Simulation summary

* KCaInCl4 in I4mm: r2SCAN + SOC VB spin splitting 9 meV, spin splitting of the conduction band 11 meV, conduction-band spin-splitting coefficient α 0.12 eV Å
* orthorhombic Sr2Ni5Cu5 in Pmmm: r²SCAN DOS(E_F) 0.60 per eV per atom
* tetragonal Na2CaUS4 in I-4m2: r²SCAN conduction-band effective mass 5.60 mₑ
* tetragonal AgPdPtF6 in P42nm: r²SCAN ΔH_f -1.31 eV per atom
* tetragonal Sc3Cu2In in P4/mmm: r²SCAN volume 18.8 Å^3/atom
* monoclinic Ca2MnNb2O8 in C2/c: r2SCAN+U Mn quadrupolar coupling constant C_Q (absolute value) 25.7 MHz, highest Mn NQR frequency 7.66 MHz, principal EFG component V_zz at the Nb site 2.85 ×10²¹ V/m², η of the EFG at Nb 0.22, Nb quadrupolar coupling constant C_Q (absolute value) 22.1 MHz, highest Nb NQR frequency 3.66 MHz
* orthorhombic KNaAg2I4 in I222: r2SCAN+rVV10 shifted to the HSE06 gap refractive index n_a at 589 nm 2.18, refractive index for 589 nm light polarised parallel to the b-axis 2.14, c-axis refractive index at 589 nm 1.99
* monoclinic LaNiPtSn2 in P21/m: r²SCAN 5d-projected electron count per Pt site in the occupied bands 9.0, Pt 5d-band center vs. E_F (occupied states) -3.72 eV, 5s-projected electron count per Sn site in the occupied bands 1.4, Sn 5s-band center vs. E_F (occupied states) -7.88 eV, 5p-projected electron count per Sn site in the occupied bands 2.8, Sn 5p-band center vs. E_F (occupied states) -3.24 eV
* rhombohedral PaPu2Zn6 in R-3m: r²SCAN real part of the relative permittivity at 633 nm -3.2, ε″(633 nm) 32
* rhombohedral Zr2Co3Pt in R-3m: r²SCAN fractional change in magnetic moment per fractional change in volume 1.27, hydrostatic bulk modulus 165 GPa
* CaLaRh2Al4 in Amm2: r²SCAN ⟨q_Bader⟩(Ca) 1.36 e, ⟨q_Bader⟩(La) 1.35 e, ⟨q_Bader⟩(Rh) -3.39 e, ⟨q_Bader⟩(Al) 1.02 e
* triclinic AlPSeS3 in P1: r²SCAN elastic stiffness C24 -3.2 GPa, elastic stiffness C25 1.3 GPa, elastic stiffness C26 -2.3 GPa, elastic stiffness C34 -1.8 GPa, elastic stiffness C35 1.7 GPa, elastic stiffness C36 1.2 GPa
* Cs3Rb2PuO6 in C2/m: HSE06 calculated energy band gap 3.41 eV
* trigonal SrCa2O3 in P-3m1: r2SCAN + SOC r2SCAN E_g w/ SOC 3.94 eV
* rhombohedral Cs3AgS2 in R-3c: r2SCAN+rVV10 in-plane (ab) electron effective mass 0.57 mₑ, electron effective mass m_e* along the c direction 0.32 mₑ
* orthorhombic Sr6MgAu2 in Immm: r²SCAN DOS at the Fermi level (SOC included) 0.81 per eV per atom